First-principles data

At the DD-r2SCAN level, a C–Sn defect pair (CO–SnHf) in baddeleyite-type hafnium oxide (most stable geometry for each charge state) (remark: not checked against measurements) shows a minimum principal component of the elastic dipole tensor, charge state +2, Fermi level at the valence band maximum (positive for expansion) of -3.4 eV, a middle eigenvalue of the elastic dipole tensor, charge state +2, E_F at the valence band maximum (positive for lattice expansion) of 14.9 eV and a P_1 in the +2 charge state for E_F = E_v (elastic dipole principal values ordered P_1 ≥ P_2 ≥ P_3, positive for dilatation of the crystal) of 24.0 eV.

At the DD-r2SCAN level, Si on Hf's site next to Ti on Hf's site in HfSiO4 in I41/amd (in its lowest form at each charge) (remark: not checked against measurements) shows an algebraically smallest eigenvalue of P_ij, the elastic dipole tensor, in the 0 charge state (positive if the crystal expands) of -32.2 eV, an intermediate eigenvalue of the elastic dipole tensor in charge state 0 (positive for lattice expansion) of -26.2 eV and a largest principal value of the elastic dipole tensor in charge state 0 (positive for lattice expansion) of -5.7 eV.

At the HSE level, a B–C defect pair (BSi–CSi) in zinc-blende silicon carbide (most stable geometry for each charge state) (remark: the pair may not be bound; not checked against measurements) shows a minimum principal component of the elastic dipole tensor, charge state -1, Fermi level at the valence band maximum (positive for expansion) of -23.5 eV, a middle eigenvalue of the elastic dipole tensor, charge state -1, E_F at the valence band maximum (positive for lattice expansion) of -23.3 eV and a P_1 in the -1 charge state for E_F = E_v (elastic dipole principal values ordered P_1 ≥ P_2 ≥ P_3, positive for dilatation of the crystal) of -23.0 eV.

According to HSE, a vacancy of Zn next to interstitial H in zinc-blende ZnSe in F-43m (in its lowest form at each charge) (remark: not checked against measurements) has a minimum principal component of the elastic dipole tensor, charge state -1, Fermi level at the valence band maximum (positive for expansion) of -3.4 eV, a middle eigenvalue of the elastic dipole tensor, charge state -1, E_F at the valence band maximum (positive for lattice expansion) of -1.6 eV and a P_1 in the -1 charge state for E_F = E_v (elastic dipole principal values ordered P_1 ≥ P_2 ≥ P_3, positive for dilatation of the crystal) of -1.6 eV.